First-principles data

Task: estimate the r2SCAN+rVV10 result for the (010) SrSbO2Cl surface (space group P21/m) (thickness t = 4.2 Å).
Answer: electron affinity 2.73 eV

Task: estimate the rev-vdW-DF2 result for a (11-20) film of Sr2AsI (about 9 Å thick (on the ordered crystal's own axes)).
Answer: electron affinity 2.65 eV

Q: What does GGA-PBEsol give for the (100) SiGe surface (space group C2) (H-passivated thin film, t = 3.5 Å)?
A: The electron affinity is 2.70 eV.

Task: estimate the HSE result for the (11-20) Ge2STe surface (space group R3m) (thickness t = 6.0 Å).
Answer: electron affinity 4.07 eV

Q: What does BEEF-vdW give for a (101) film of PtTe (about 14 Å thick, with S for the outermost Te)?
A: The electron affinity is 5.45 eV.

Q: What does SG4 give for the (10-10) CaAuSb surface (space group P63mc) (thickness t = 8.1 Å)?
A: The electron affinity is 3.72 eV.

Task: estimate the GGA-PBEsol result for the (11-20) BeZnTe2 surface (space group P3m1) (thickness t = 4.1 Å).
Answer: electron affinity 2.99 eV

Q: What does r²SCAN give for the (010) SrCuBiS3 surface (space group P21/m) (thickness t = 5.9 Å)?
A: The electron affinity is 3.55 eV.

Task: estimate the SOGGA result for a film with its surfaces parallel to the (100) planes of AgZn2GaS4 (film thickness ca. 11 Å, Miller indices {110} in the underlying tetragonal lattice, Te substitution at the outermost S positions).
Answer: electron affinity 4.24 eV

Q: What does r²SCAN give for the (101) PdS surface (space group P42/mmc) (thickness t = 15.1 Å)?
A: The electron affinity is 5.56 eV.

Task: estimate the r2SCAN+D3(BJ)-ATM result for the (100) Ag3AsS4 surface (space group Pmn21) (thickness t = 11.6 Å).
Answer: electron affinity 4.49 eV

Q: What does r²SCAN give for the (100) KAuSe surface (space group Cmcm) (thickness t = 9.7 Å)?
A: The electron affinity is 2.31 eV.

Q: What does PBEsol+D3 give for the (010) Ag2TeS3 surface (space group Cc) (thickness t = 17.0 Å)?
A: The electron affinity is 3.66 eV.

Q: What does HSE give for a 2D sheet of InSiTe3?
A: The electron affinity is 4.23 eV.

Q: What does rVV10 give for a sheet of ScOI (space group C2/m) (2 layers)?
A: The electron affinity is 3.98 eV.

Task: estimate the GGA-PBEsol result for the (001) KNaZnO2 surface (space group C2/c) (thickness t = 6.7 Å).
Answer: electron affinity 2.12 eV

Q: What does r²SCAN give for the (11-20) surface of CuInO3 (space group R3m) (10.2 Å film) (remark: doubtful: the cells may differ in a second way, such as a distortion that only some of them made, so their differences needn't come from the stated change)?
A: The electron affinity is 5.73 eV.

Q: What does TASK give for the (311) MoO2 surface (space group Fm-3m) (thickness t = 8.9 Å)?
A: The electron affinity is 3.71 eV.

As measured, Ga2O3 (C2/m) has an electron affinity of 4 eV.
Task: estimate the r²SCAN result for the (0001) corundum-type Ga2O3 surface (thickness t = 6.7 Å).
Answer: electron affinity 3.57 eV

Task: estimate the HSE result for the (110) RuNbO4 surface (space group I41md) (thickness t = 7.2 Å) (remark: doubtful).
Answer: electron affinity 6.10 eV

Q: What does r²SCAN give for the (11-20) KCd2Zn2As3 surface (space group R-3m) (thickness t = 6.3 Å)?
A: The electron affinity is 3.60 eV.

Q: What does HSE give for the (110) In3NP2 surface (space group Cmc21) (thickness t = 7.7 Å)?
A: The electron affinity is 3.94 eV.

Q: What does HSE give for the (010) surface of InGa4PAs4 (space group Imm2) (8.1 Å film)?
A: The electron affinity is 3.74 eV.

Task: estimate the r²SCAN result for the (100) CuNiO2 surface (space group C2/m) (thickness t = 7.2 Å) (remark: doubtful).
Answer: electron affinity 4.49 eV